Compound, Symmetry, Method, Result
RuZnSi4, I4/mcm, DFT-r2SCAN, interband ε2 at 3 eV 24; interband ε2 at 5 eV 19
MoNi2Ir, I-4m2, DFT-r2SCAN, interband ε2 at 0.5 eV 50; interband ε2 at 0.75 eV 49; interband ε2 at 1 eV 50; interband ε2 at 1.25 eV 40; interband ε2 at 1.5 eV 42; interband ε2 at 2 eV 37
HfRhGe, P-62m, DFT-r2SCAN, interband ε2 at 0.5 eV 40; interband ε2 at 0.75 eV 24; interband ε2 at 1 eV 18; interband ε2 at 1.25 eV 20; interband ε2 at 1.5 eV 23; interband ε2 at 2 eV 18
Hf2ZnGe2, C2/m, DFT-r2SCAN, interband ε2 at 0.5 eV 65; interband ε2 at 0.75 eV 46; interband ε2 at 1 eV 36; interband ε2 at 1.25 eV 33; interband ε2 at 1.5 eV 27; interband ε2 at 2 eV 22
BaLa2Ru, R3m, DFT-r2SCAN, interband ε2 at 3 eV 13; interband ε2 at 5 eV 3.8
Mg2Ru5AlP2, P4/mbm, DFT-r2SCAN, interband ε2 at 3 eV 9.2; interband ε2 at 5 eV 7.1
SrCu3Ag2, P6/mmm, DFT-r2SCAN, interband ε2 at 0.5 eV 65; interband ε2 at 0.75 eV 39; interband ε2 at 1 eV 25; interband ε2 at 1.25 eV 18; interband ε2 at 1.5 eV 13; interband ε2 at 2 eV 6.3
WCoP, P-62m, DFT-r2SCAN, interband ε2 at 0.5 eV 57; interband ε2 at 0.75 eV 30; interband ε2 at 1 eV 38; interband ε2 at 1.25 eV 34; interband ε2 at 1.5 eV 35; interband ε2 at 2 eV 20
Y2Hf2N3, C2/m, DFT-r2SCAN, interband ε2 at 3 eV 7.0; interband ε2 at 5 eV 5.2
Ba2CaAl2Ge2, Immm, DFT-r2SCAN, interband ε2 at 0.5 eV 6.5; interband ε2 at 0.75 eV 9.9; interband ε2 at 1 eV 10; interband ε2 at 1.25 eV 13; interband ε2 at 1.5 eV 13; interband ε2 at 2 eV 17
NiAuAl4, P4/mmm, DFT-r2SCAN, interband ε2 at 3 eV 17; interband ε2 at 5 eV 5.3
CuAu6Ga2, C2/m, DFT-r2SCAN, interband ε2 at 3 eV 7.9; interband ε2 at 5 eV 5.2